Simulation summary

MnInAl [P42/mmc] was studied in SevenNet-l3i5 (machine-learned potential) (remark: not the ground state), where its volume equals 18.7 Å³ per atom.
Within PET-OMat-S (machine-learned potential), TaNbIn [I4mm] (remark: without LO-TO splitting) is found to have a highest zone-center phonon frequency of 196 cm⁻¹.
NaHgBiF6 [P3, #143] was studied in GGA-PBEsol, where its elastic Debye temperature equals 271.4 K.
Ga4N2PAs [R3m, #160] was studied in HSE06, where its theoretical band gap equals 0.00 eV.
BeAgAuSiS4 [I-4, #82] was studied in HSE06, where its theoretical band gap equals 2.82 eV.
Within LDA, PbSe2 [I4/mcm] (-0.75% biaxial strain in the (001) plane) is found to have a volume of 25.1 Å³ per atom.
NbCo3Al2 [P4/mmm, #123] was studied in GGA-PBEsol, where its formation energy equals -0.46 eV per atom.
Within HSE06, Hg2Ag3 [C2/m, #12] is found to have a theoretical band gap of 0.00 eV.
Cu3Au-type NbIr3 was studied in PET-OMAD-S (machine-learned potential), where its formation energy equals -0.60 eV per atom.
Au3AsSe4 [P-43m, #215] was studied in GGA-PBEsol, where its formation energy equals 0.12 eV per atom.
Within r²SCAN, ordered LaTe0.5S0.5 [R3m, #160] (in the unit cell of Y2TeS) is found to have a density of states within about 0.2 eV of the Fermi level of 0.164 states/eV per atom and a mean Fermi velocity of 3.618 10⁵ m/s.
Within HSE06, EuGe2-type BaSi2 is found to have a density of states within about 0.2 eV of the Fermi level of 0.222 states/eV per atom and a mean Fermi velocity of 6.227 10⁵ m/s.
ordered AgTe0.25S1.75 [P1, #1] ((001) biaxial strain, ε = +1.2%) was studied in AM05, where its theoretical smallest direct gap equals 1.290 eV.
Within r²SCAN, NaCuC2 [P4/mmm, #123] (under biaxial strain of +2% in the (110) plane, other dimensions fixed) (remark: doubtful) is found to have a mean electronic relative permittivity of 4.312 and a long-wavelength refractive index (mean over directions) of 2.077.
KLiTe [P4/nmm, #129] was studied in HSE06, where its theoretical smallest direct gap equals 3.265 eV.
Within GGA-PBEsol, Ba2YO4 [I4/mmm, #139] is found to have a bulk modulus of 88 GPa.
Within BLYP+D3(BJ), Sr4SiGeO8 [F222] is found to have a volume of 15.8 Å³ per atom.
La3O4I [P4/mmm, #123] was studied in SG4, where its bulk modulus equals 57 GPa.
Within r2SCAN-L, Cs3KAu4 [Pm-3m] is found to have a formation energy of -0.37 eV per atom.
Ni2Co3Pd [P-6m2, #187] ((11-20) biaxial strain, ε = -1%) was studied in HSE06 (remark: doubtful: the run may have ended in a false, metastable or unconverged electronic or spin state), where its net magnetic moment equals 1.43 μB per atom.
high-pressure clinoenstatite (MgSiO3) [C2/c] (at 2 GPa) was studied in rigid-ion Morse (force field), where its lowest optical phonon at the zone centre (negative if imaginary) equals 153.7 cm⁻¹.
CsRbCdZrO4 [I-4] was studied in LDA, where its elastic constant C44 equals 13.45 GPa, its highest zone-centre vibration of the computed cell equals 749.7 cm⁻¹, its Poisson's ratio (Hill average) equals 0.405, its longitudinal speed of sound in a polycrystal equals 3.342 km/s, its transverse speed of sound in a polycrystal equals 1.333 km/s and its elastic Debye temperature equals 165.2 K.
Within rMS-RPBEl, Sc3Ni2Hg [P4/mmm] (on the lattice of Sc3Ni2Zn) is found to have a density of states within about 0.2 eV of the Fermi level of 0.698 states/eV per atom.
TiWPtAl3 [Amm2, #38] was studied in r2SCAN+SOC, where its density of states within about 0.2 eV of the Fermi level equals 0.351 states/eV per atom.
Within HSE06, MgPb2SnSe4 [C2/m, #12] (under 3 GPa) is found to have a theoretical smallest direct gap of 0.804 eV.
Within r²SCAN, SrMgAg [I4/mmm, #139] is found to have a density of 4.254 g/cm³, a mean distance to the nearest neighbour of 3.066 Å, a lattice constant a of 4.612 Å, a lattice constant c of 16.14 Å and a mean distance from the Sr site to its 9 nearest neighbours of 3.520 Å.
Within GGA-PBEsol, ordered Cs0.5K0.5LiO [Cm, #8] (in the unit cell of CsKIn2O2) is found to have a theoretical band gap of 1.21 eV.
Sc2CuGa3 [P3m1] was studied in HSE06 (remark: without LO-TO splitting), where its highest zone-center phonon frequency equals 271 cm⁻¹.
ordered Al0.5In0.5GaNAs [Pm, #6] (under biaxial strain of +4.5% in the (001) plane, other dimensions fixed) was studied in GGA-PBEsol, where its density of states within about 0.2 eV of the Fermi level equals 0.030 states/eV per atom, its energy relative to the unstrained cell equals 49.04 meV/atom and its mean in-plane stress, positive in tension equals 9.209 GPa.
Cd2Zn3S3Se2 [Imm2] (+3% biaxial strain in the (010) plane, other dimensions held) was studied in r²SCAN, where its mean distance to the nearest neighbour equals 2.471 Å, its shortest distance from S to its first shell of neighbours equals 2.401 Å and its longest distance from S to its first shell of neighbours equals 2.587 Å.
NiCu2 [P-3m1, #164] (+2.25% [11-20] uniaxial strain) was studied in WC, where its density of states within about 0.2 eV of the Fermi level equals 0.603 states/eV per atom and its mean Fermi velocity equals 4.695 10⁵ m/s.
La2AgSi [Fm-3m, #225] was studied in optB88-vdW (remark: without LO-TO splitting), where its highest zone-center phonon frequency equals 184 cm⁻¹.